Calculated properties

Mo4Pd7Pt (C2); vdW-DF-C09 (remark: doubtful: it includes the strain energy of another functional's geometry); mixing energy relative to MoPt2 and MoPd2 in the Immm structure -6.728 meV atom⁻¹